First-principles data

Crystal  Symmetry  Case  Method  Remark  Result
ZnSiAsP  I212121  (013) surface  DFT (r2SCAN)  -  E_surf 0.94 J m-2
O₆SnTi₂  #162  -  hybrid DFT (HSE06)  -  theoretical electronic band gap 3.50 eV
CrO₆SbZr  #102  -  hybrid DFT (HSE06)  -  E_f -2.38 eV per atom
Ga₁₂Pt₇Sr₂  #174  -  DFT (r2SCAN)  -  E_f -0.74 eV per atom
Ni₂SiTi  #62  -  DFT (r2SCAN)  -  density 6.47 g/cc; energy above the convex hull of competing phases 82 meV atom⁻¹; cohesive energy E_c 5.33 eV per atom; Fermi-level density of states 0.52 per eV per atom
AgCuSe₂  #138  -  hybrid DFT (HSE06)  -  theoretical electronic band gap 0.81 eV
CuRh₂Sm₂  #71  -  r2SCAN+rVV10  -  plasma energy along the a direction 4.56 eV; plasma energy along the b direction 3.57 eV; ħω_p,c 4.02 eV; largest principal plasma frequency 4.56 eV
GaSnV₆(211) surface  #200  -  DFT (r2SCAN)  -  work function 3.96 eV
As₃SbSi₂Zn₂  #5  -  DFT (r2SCAN)  -  net magnetic moment μ 0.00 Bohr magnetons per atom
GaLa₅Sn₂(211) surface  #140  -  DFT (r2SCAN)  -  E_surf 0.83 J m-2
Cu₁₅La₁₆MnSb₃₂  #121  -  DFT-PBEsol  -  compression modulus 74 GPa
AgInSe₄Sn  #82  V_In⁰  DFT (r2SCAN)  -  vacancy-induced change in total magnetic moment 1 μ_B
AgIn₃Sb₂Te₂  #35  elements: metals  r2SCAN+rVV10  -  formation energy of the most stable exchange antisite pair 0.12 eV
Br₈Rb₂Sn₃  #12  -  r2SCAN+rVV10  -  net magnetic moment μ 0.00 Bohr magnetons per atom
CrO₄₈Si₂₃  #5  -  DFT (r2SCAN)  the magnetic order is undecided  largest local moment 1.48 μ_B; J_s 0.03 T; min(E_non-FM) − E_FM 0.0 meV per magnetic atom
β-InSe  -  Sn_Se  the study of a defect (r2SCAN+rVV10, along one configuration coordinate)  -  full width at half maximum of the defect emission at 300 K 0.30 eV; total Huang-Rhys (HR) factor of the defect centre 24.9